First-principles data

DFT (r2SCAN) predicts that a Ga atom (bonded to 5 O; 2.10 Å from the defect) at an O vacancy (charge +2; the missing O was bonded to 3 In and 1 Ga; nearest metals Ga at 2.1 Å, In at 2.3 Å, In at 2.4 Å, In at 2.5 Å and Zn at 3.1 Å) in glassy InGaZnO4 (remark: such values missed their lab check; a learned potential made the glass; includes a lasting rearrangement of the glass) has a quadrupole coupling C_Q of ⁷¹Ga of 22.9 MHz and a field-gradient asymmetry η of 0.31. LAK on r2SCAN geometries predicts that a Ga atom (bonded to 4 O; 3.82 Å from the defect) at an O vacancy (charge +2; the missing O was bonded to 1 In, 1 Ga and 1 Zn; nearest metals In at 2.2 Å, Ga at 2.5 Å, Zn at 2.7 Å, Zn at 3.0 Å and Ga at 3.8 Å) in amorphous In-Ga-Zn oxide (In:Ga:Zn = 1:3:2) (remark: such values missed their lab check; a learned potential made the glass; includes a lasting rearrangement of the glass) has a quadrupole coupling C_Q of ⁷¹Ga of 22.6 MHz. r2SCAN with semicore states predicts that a Ga atom (bonded to 4 O at 1.82 to 1.85 Å) in amorphous In-Ga-Zn-O (In:Ga:Zn = 4:2:3) (pristine structure from quench run 2) (remark: such values missed their lab check; a learned potential made the glass) has a quadrupole coupling C_Q of ⁷¹Ga of 7.4 MHz. LAK on r2SCAN geometries predicts that a Ga atom (bonded to 5 O; to 4 O without the defect; 2.49 Å from the defect) at interstitial H (charge -1; as a hydroxyl; nearest metals Ga at 2.5 Å, Ga at 2.5 Å, Ga at 2.5 Å, In at 2.5 Å and Ga at 3.1 Å) in amorphous In-Ga oxide (In:Ga = 1:1) (remark: such values missed their lab check; a learned potential made the glass; metals trap two of the electrons, and in HSE06 such forms are almost never as stable as charge +1; includes a lasting rearrangement of the glass) has a quadrupole coupling C_Q of ⁷¹Ga of 11.5 MHz. r2SCAN with semicore states predicts that a Ga atom (bonded to 5 O at 1.88 to 1.99 Å) in glassy Ga2O3 (pristine structure from quench run 2) (remark: such values missed their lab check; a learned potential made the glass) has a quadrupole coupling C_Q of ⁷¹Ga of 7.1 MHz. LAK on r2SCAN geometries predicts that a Ga atom (bonded to 4 O at 1.83 to 1.88 Å) in amorphous In-Ga-Zn-O (In:Ga:Zn = 2:1:3) (pristine structure from quench run 1) (remark: such values missed their lab check; a learned potential made the glass) has a quadrupole coupling C_Q of ⁷¹Ga of -19.8 MHz. LAK on r2SCAN geometries predicts that a Ga atom (bonded to 5 O; to 4 O without the defect; 3.60 Å from the defect) at interstitial H (charge +1; as a hydroxyl; nearest metals Ga at 2.4 Å, In at 2.6 Å, In at 2.7 Å, In at 3.0 Å and Ga at 3.3 Å) in amorphous In-Ga-Zn oxide (In:Ga:Zn = 2:2:1) (remark: such values missed their lab check; a learned potential made the glass; includes a lasting rearrangement of the glass; the sign means little, as η is near 1) has a quadrupole coupling C_Q of ⁷¹Ga of -23.2 MHz.